DFT results

formula; symmetry; system; method; result
wurtsalt N2ZnZr; -; temperature: 300; PBEsol; "lattice thermal conductivity in its best direction at 300 K by the Boltzmann equation in PBEsol 8.76 W/(m K); mean lattice thermal conductivity with one isotope of each element at 300 K by the Boltzmann equation in PBEsol 8.25 W/(m K); share of the heat-carrying phonons' scattering that is by four-phonon collisions at 300 K by the Boltzmann equation in PBEsol 9.1 %; free path beyond which half of the heat is carried at 300 K by the Boltzmann equation in PBEsol 20.7 nm; lattice thermal conductivity along a at 300 K by the Boltzmann equation in PBEsol 8.76 W/(m K); lattice thermal conductivity along b at 300 K by the Boltzmann equation in PBEsol 8.76 W/(m K)"
tetragonal BeHg4S5; I-4, no. 82; -; r²SCAN; bulk modulus 65 GPa
hexagonal GaN5Sr6; P6_3/mcm, no. 193; -; an optimally tuned hybrid (PBE-based); "tuned share of exact exchange at short range 15.4 %; spread of the Wannier function that it's tuned on 3.24 Å²"
CuVO3; P-1; -; r2SCAN+U; volume 13.1 Å³ per atom